Calculated properties

An S atom (in C2H6OSSb; bonded to H and Sb) of the adsorbed product of the step O-Sb(OEt)2* + H2S → O-Sb(OEt)(SH)* + EtOH (earlier: Sb(OEt)3 binds at O-H and loses OEt as EtOH) on (101) face of alpha-cristobalite SiO<sub>2</sub> carrying 4.9 hydroxyls per square nanometre as single silanols (adsorbate coverage of 0.61 per nm²) was studied in HSE06 ΔSCF on r2SCAN+rVV10 geometries (remark: not checked against measurements; the product may have lower forms; less sure, as electrons probably drifted into a level that the hole pulls down), where its core-level S 2p3/2 binding-energy shift (relative to S bonded to 2 H in gaseous H2S) equals -1.89 eV. An S atom (bonded to H and C, and to Hf of the surface; donating an H bond to O) of intact adsorbed EtSH on fluorinated monoclinic HfO2(001), with 7.6 bridging F per nm² (coverage 0.95 per nm²) was studied in HSE06 ΔSCF on r2SCAN+rVV10 geometries (remark: not checked against measurements; one of several forms of this termination; the surface is metastable, as it has a lower form), where its core-level S 2p3/2 binding-energy shift (relative to S bonded to H and C in gaseous EtSH) equals 0.03 eV. Within CCSD(T) with a fixed core hole on r2SCAN+rVV10 geometries, an S atom (bonded to H and C) of gaseous tert-butanethiol (tBuSH) (gas phase, single molecule) is found to have a core-level S 2p3/2 binding-energy shift (relative to S bonded to 2 H in gaseous H2S) of -1.31 eV.